Crystal	Case	Functional	Remark	Result
In-Ga-O in the amorphous phase (In:Ga at. ratio 1:1)	mean spectrum of 8 random O atoms, defect-free, quenched sample 4, 1 eV broadening, energy scale calibrated to ZnO's measured peak	r²SCAN with half a core hole	not checked against measurements; a learned potential made the glass	cross section at the 1st of 2 maxima in the O K-edge NEXAFS spectrum 0.83 Mb; O K-edge absorption cross section at the 2nd of 2 peaks 1.00 Mb
Ru (0001), bare	reaction [C4H9S]* + HfCp2Cl2 → Cl* + [C4H9S]Hf(C5H5)2Cl (HfCp2Cl2 = dichlorobis(cyclopentadienyl)hafnium) at a full inhibitor layer of butanethiol (bound by BuSH → C4H9S* + ½ H2; 5.7 per nm²), 1.57 nm² cell, gas at 10 Pa	transition-state theory on rev-vdW-DF2//r²SCAN+rVV10	not checked against measurements; from a constrained structure, not a true saddle; the final products' energy is unknown; with estimated vibrations	log10(r_net / s⁻¹) per site at 150 °C, competing reactions neglected -90.5; log10(r_net / s⁻¹) per site at 250 °C, competing reactions neglected -73.7; log10(r_net / s⁻¹) per site at 350 °C, competing reactions neglected -62.2
fourth intermediate in the aqueous cleavage of the Si-N bond of Si(NH2)2-NH in the ring Si(NH2)2NH(SiH2NH) (a cluster model of silicon nitride) by acid hydrolysis with H3O⁺	3 further explicit waters, etchant at 1 mol/L, associative path; at this point: adduct	B3LYP-D4/C-PCM	-	Si–N distance to the leaving group 2.087 angstrom; d(Si–O) of the new bond 1.650 angstrom; new bond–leaving group bond angle 94 °
the gas-phase dissociative electron attachment e⁻ + AlCl → Al⁻ + Cl	-	CCSD(T)//ωB97X-D3(BJ)	not checked against measurements	minimum energy thermochemically required for the reaction at 0 K 4.74 eV
one Pb atom on free-standing monolayer graphene with three missing atoms forming a trivacancy	where it lands, in a periodic sheet of 69 atoms	r²SCAN+rVV10	-	work function on the side with the atom 3.87 eV
monoclinic (P21/c) HfO2 with Y on 12.5% of the cation sites and compensating vacancies on 3.12% of the O sites, with the dopants filling adjacent cation planes in turn, normal to the polar phase's c axis	stress-free, Hf28Y4O62 cell	DFT (LDA)	not checked against measurements	shortest pseudocubic lattice parameter 5.083 angstrom; intermediate edge length of the pseudocubic cell 5.150 angstrom; length of the longest pseudocubic cell edge 5.230 angstrom
Ti-site co-substituted α-PbO2-type TiO2 (1 La + 1 Ta, 8-f.u. cell)	lowest arrangement found, stress-free, space group C2	r²SCAN+rVV10	not checked against measurements; the α-PbO2-type cell is partly reconstructed; the α-PbO2-type cell's phonons weren't tested	average Ti–ligand bond length 1.943 angstrom; effective coordination number (ECN) of titanium 5.5; average Ta–ligand bond length 2.094 angstrom; effective coordination number (ECN) of tantalum 7.1; average La–ligand bond length 2.412 angstrom; effective coordination number (ECN) of lanthanum 7.4
amorphous 5:1:3 indium-gallium-zinc oxide	O atom (of a hydroxyl; neighbours Ga at 1.89 Å (which has 4 O), In at 2.16 Å (6 O); H at 1.010 Å; 1.01 Å from the defect) at interstitial H (charge -1; as a hydroxyl; nearest metals Ga at 2.4 Å, Ga at 2.5 Å, In at 2.6 Å, Zn at 3.0 Å and In at 3.1 Å)	LAK ΔSCF on r²SCAN geometries	a learned potential made the glass; it may ionize in a larger cell; metals trap two of the electrons, and in HSE06 such forms are almost never as stable as charge +1; includes a lasting rearrangement of the glass; without the cell's charged background, about 0.2 eV higher per unit of positive charge	O 1s binding energy relative to the average for oxygen in the defect-free film 1.75 eV
dissociation of NiHI into NiH and I in the gas phase	-	B2GP-PLYP-D3(BJ)//ωB97X-D3(BJ)	not checked against measurements; spin-contaminated	bond dissociation energy (BDE) at 0 K 2.58 eV
α-cristobalite SiO2(101) with 4.9 single silanols per nm²	band of the bend of CH bonded to two C and Ru (mixed with the C-C stretch of CH bonded to two C and Ru; the 4th highest in wavenumber of 5 such; 2 modes per cell) at the reacting site after the step O-H* + Ru(EtCp)(dmpd) → O-Ru(EtCp)* + Hdmpd (dmpd = 2,4-dimethylpentadienyl), 1.6 nm² cell	DFT-PBEsol	such values missed their lab check in r2SCAN+rVV10; the product may have lower forms	ω_harm (intensity-weighted mean) 995 1/cm
holes self-trapped as a peroxide in the +2 charge state in amorphous indium zinc oxide (In:Zn atomic ratio 2:1)	on atoms within a few Å of an O site at the top of the valence band, originally bonded to Zn at 1.91 Å, Zn at 2.13 Å, In at 2.14 Å, In at 2.18 Å, Fermi level at the conduction band minimum, against the perfect film	HISS	a learned potential made the glass; not checked against measurements, and a related check on crystals missed; one site in one model; includes a lasting rearrangement of the glass	formation energy of the defect in the +2 charge state 2.73 eV
a free-standing (100) film of 8 cation layers cut from body-centred tetragonal (P42/mnm) AlN	indexed on a 5.3 × 5.3 × 3.1 Å cell, bare	r²SCAN+rVV10	this method missed its lab check	interlayer relaxation between cation layers 1 and 2 relative to the bulk (numbered from the surface, averaged over both faces) -5.3 %; interlayer relaxation between cation layers 2 and 3 relative to the bulk (numbered from the surface, averaged over both faces) -1.1 %; interlayer relaxation between cation layers 3 and 4 relative to the bulk (numbered from the surface, averaged over both faces) -0.3 %; interlayer relaxation between cation layers 4 and 5 relative to the bulk (numbered from the surface, averaged over both faces) -0.1 %
SiGe (F-43m) with N replacing 3.7% of the Si atoms (8.7×10²⁰ cm⁻³)	ordered alloy, periodic array of neutral dopants, at the undoped r2SCAN lattice, no spin-orbit coupling	LAK on r²SCAN geometries	not checked against measurements	calculated average position of the impurity-derived gap band with respect to the valence band top 0.54 eV; calculated lower edge of the in-gap impurity band relative to the VBM -0.07 eV; calculated highest energy of the in-gap dopant band relative to the VB edge 0.96 eV; fractional occupation of the impurity band in the band gap 50 %; projection of the in-gap impurity band onto the N atom 15 %; weight of the in-gap impurity band on the neighbors of N 39 %
a free-standing (100) film of 8 cation layers cut from tetragonal (P42/nmc) Hf0.5Zr0.5O2	indexed on a 3.6 × 3.6 × 5.2 Å cell, Hf and Zr in alternate planes, 1×2 cell, bare	r²SCAN+rVV10	not checked against measurements; the film left that phase as it relaxed, and what it became depends on the search	mean bond distance from surface O to its 3 nearest-neighbor cations 2.15 angstrom; average Bader charge of surface O_3c -1.31 e
the gas-phase dissociative electron attachment e⁻ + Sb(SiH3)2 → Sb(SiH3)⁻ + SiH3	-	ωB97M-V//ωB97X-D3(BJ)	not checked against measurements	minimum energy thermochemically required for the reaction at 0 K 0.73 eV
platinum film strained to the in-plane lattice constant of bare ZrN(100)	-	RPBE	the same calculation in r2SCAN+rVV10 missed its lab check on wetting	energy per atom to add ML 3, referenced to strain-free bulk metal 0.08 eV